DFT results

Formula & System & Method & Remark & Result \\
\hline
3-atom Cu cluster on CH3-covered Si(111) with full coverage of one CH3 on each top-layer Si atom & lowest-energy structure found, unreacted with the surface & r2SCAN+rVV10 & this method missed its lab check; may include a change of the surface itself; an atom lies within the surface; the lowest form lies wholly beneath the top layer; a much lower form may have been missed; rests on an intact structure that is metastable against reacting with the surface; the flat form may be barely stable, or a saddle; the flat form isn't level & ΔE per atom relative to bulk metal 1.78 eV; average binding energy per atom of the supported cluster, free-atom reference (positive = bound) 2.36 eV \\
Nb_5/GaN(10-10) (clean surface) & lowest-energy structure found, unreacted with the surface & DFT-PBEsol & the same calculation in r2SCAN+rVV10 missed its lab check; a larger cell may hold a lower, longer shape & ΔE per atom relative to bulk metal 1.62 eV \\
Al3 adsorbed on single-layer 1T-SnS2 & lowest-energy structure found, unreacted with the surface & r2SCAN+rVV10 & this method missed its lab check; rests on an intact structure that is metastable against reacting with the surface & ΔE per atom relative to bulk metal 0.97 eV; average binding energy per atom of the supported cluster, free-atom reference (positive = bound) 2.77 eV \\
3-atom Mo cluster on Mo(110), with half a layer of O in threefold hollows (2×1) & energetically lowest form found, including reactive binding to the surface & RPBE & the same calculation in r2SCAN+rVV10 missed its lab check; it reacts with the surface, and a lower structure may well be missing & ΔE per atom relative to bulk metal 0.79 eV \\
Nb_5 cluster on the bare buckled-dimer Ge(100) surface in its p(2×2) cell & lowest-energy structure found, unreacted with the surface & rev-vdW-DF2 & the same calculation in r2SCAN+rVV10 missed its lab check; an atom lies within the surface; rests on an intact structure that is metastable against reacting with the surface & ΔE per atom relative to bulk metal 0.95 eV; binding energy relative to separate adsorbed clusters of 3 and 2 atoms (positive if bound) 0.84 eV \\
Mg_4/InP(110) (clean surface) & lowest-energy structure found, unreacted with the surface & DFT-PBEsol & the same calculation in r2SCAN+rVV10 missed its lab check; a much lower form may have been missed; rests on an intact structure that is metastable against reacting with the surface; the flat form isn't level & ΔE per atom relative to bulk metal 0.23 eV; average binding energy per atom of the supported cluster, free-atom reference (positive = bound) 1.49 eV; binding energy relative to separate adsorbed clusters of 2 and 2 atoms (positive if bound) 0.14 eV \\